r²SCAN on HSE06 geometries gives F on O's site next to N on O's site in monoclinic ZrO2 in P21/c (charge +1, spin 1/2, on the O site with 3 Zr at a mean 2.09 Å and the O site with 3 Zr at a mean 2.09 Å, about C1 symmetry, nucleus: Zr with 6 O at 2.06 to 2.30 Å and 1 N at 2.15 Å, 2.15 Å from the atom with the most spin) (remark: this charge is never the stable one) a quadrupole coupling eQVzz/h of ⁹¹Zr of -22.3 MHz and a net spin on the atom (in its Voronoi cell) of 0.003 electrons.
DD-PBE0 on HSE06 geometries predicts that the lanthanum-fluorine pair (La_Hf–F_O) in ordered Hf0.5Zr0.5O2 in Pc (polar orthorhombic phase, Hf and Zr in alternate (001) planes, charge -1, spin 1/2, on the O site with 1 Hf and 2 Zr at a mean 2.11 Å, about C1 symmetry, nucleus: Zr with 7 O at 2.07 to 2.21 Å, 3.31 Å from the atom with the most spin) (remark: not checked against measurements) has a quadrupole coupling eQVzz/h of ⁹¹Zr of 12.5 MHz.